We ran r2SCAN meta-GGA on SnTa2O6 (Pnma) and found that its calculated band gap is 2.18 eV.

When Zr₃MgN₂Cl₆ (P3m1, trigonal) is calculated with HSE06 hybrid DFT, the calculated band gap is 0.00 eV.

When Rb₈Ge₄Sb₄O₃S₁₃I₄ (P1, triclinic) is calculated with r2SCAN+rVV10, the calculated band gap is 0.59 eV.

When popovite (Cu₅O₁₀As₂) is calculated with r2SCAN+U, the calculated band gap is 1.64 eV.

We ran DD-r2SCANH with spin-orbit coupling on ZnCdMg₃₀O₃₂ (P4/mmm, tetragonal) and found that its calculated band gap is 7.69 eV.

When Ga₄CdON₄ (R3m, rhombohedral) (start: r²SCAN) is calculated with GW (G0W0 from r2SCAN), the calculated band gap is 1.80 eV.

We ran HSE06 hybrid DFT on Zn₃Hg₃Cs₄Ge₂Se₁₂ (C2, monoclinic) and found that its calculated band gap is 1.71 eV.

When V₂Hg₃O₆ (P2₁/c, monoclinic) is calculated with DD-r2SCANH with spin-orbit coupling, the calculated band gap is 2.35 eV.

When ZrPb₂Tl₂Te₅ (P4₁, tetragonal) is calculated with HSE06 hybrid DFT, the calculated band gap is 1.06 eV.

When Nb₂SnTe₄ (P2₁/c, monoclinic) is calculated with r2SCAN+rVV10, the calculated band gap is 0.00 eV.

We ran HSE06 hybrid DFT on Ac₃SbO₃ (Pnma, orthorhombic) and found that its calculated band gap is 1.09 eV.

When MgBe2Sc2Ti2O10 (P21/c) is calculated with HSE06 hybrid DFT, the calculated band gap is 4.91 eV.

We ran TASK on gallium arsenate (Cmmm, orthorhombic) and found that its calculated band gap is 2.22 eV.

When ZnAgPSe₄ (I-4, tetragonal) is calculated with r2SCAN+rVV10, the calculated band gap is 1.72 eV.

When Cu₆NaKS₄ (P-3m1, trigonal) is calculated with an optimally tuned hybrid with spin-orbit coupling, the calculated band gap is 2.42 eV.

We ran HSE06 hybrid DFT on SnLi₆GeSb₆Te₁₄ (R3, rhombohedral) and found that its calculated band gap is 0.95 eV.